DFT results

* MnGaGe [P4/nmm, No. 129], -2% biaxial strain in the (001) plane: GGA-PBEsol (remark: doubtful) energy relative to the unstrained cell 10.61 meV/atom